rVV10 run on trigonal ordered In0.625Ga0.375Se0.625S0.375 (No. 156), antimony atom occupying a sulfur lattice site (site 1 of 3), 1 in 9 (remark: doubtful) finished: cell spin magnetic moment = 0.106 μ_B, largest on-site spin moment = 0.023 μ_B
LDA run on rocksalt PbTe, arsenic atom occupying a lead lattice site, 1 in 16 finished: calculated largest E_g near the Fermi energy = 0.266 eV, calculated energy gap between occupied and unoccupied states = 0.000 eV [measured: undoped PbTe (Fm-3m): band gap = 0.31 eV (direct)]